First-principles data

Calculations on a surface Ir atom (bonded to H and 9 Ir; 1.2 Å below the adsorbate-free surface's top heavy atom; one of 2 alike) beside intact adsorbed Ta(NMe2)5 on Ir(111) with one fcc-bound O atom per four top-layer Ir atoms (2×2 periodicity) (coverage 0.98 per nm²) with PBEsol ΔSCF on r²SCAN+rVV10 geometries (remark: its lab check passed, but had no case like this; at best metastable, as a reacted form is lower) yield an Ir 4f7/2 binding energy (referenced to the Fermi level, calibrated to one measured line) of 60.31 eV and an Ir 4f7/2 relative binding energy (substrate line set to zero) of -0.49 eV.